Calculated properties

| compound | symmetry | theory | result |
|---|---|---|---|
| Zr2VMoGa2 | P-4m2, tetragonal | DFT (PBEsol) | C33 291.0 GPa; C44 92.05 GPa; Hill-averaged Poisson ratio 0.325 |
| Nb3C2 | P4/mbm, tetragonal | DFT (PBEsol) | C33 461.6 GPa; C44 148.9 GPa; Hill-averaged Poisson ratio 0.266; longitudinal sound velocity vl (polycrystalline) 7.544 km s⁻¹; transverse sound velocity vt of the polycrystalline aggregate 4.259 km s⁻¹; elastic-constant Debye temperature TD 618.9 K |
| AgAl3As2Te2 | P-4m2, tetragonal | DFT (PBEsol) | C33 85.19 GPa; C44 27.95 GPa; Hill-averaged Poisson ratio 0.323; longitudinal sound velocity vl (polycrystalline) 4.433 km s⁻¹; transverse sound velocity vt of the polycrystalline aggregate 2.267 km s⁻¹; elastic-constant Debye temperature TD 254.3 K |
| CuNiSi4 | R-3m, rhombohedral | HSE06 hybrid DFT | C33 150.6 GPa; C44 12.69 GPa; Hill-averaged Poisson ratio 0.427; longitudinal sound velocity vl (polycrystalline) 5.912 km s⁻¹; transverse sound velocity vt of the polycrystalline aggregate 2.110 km s⁻¹; elastic-constant Debye temperature TD 296.6 K |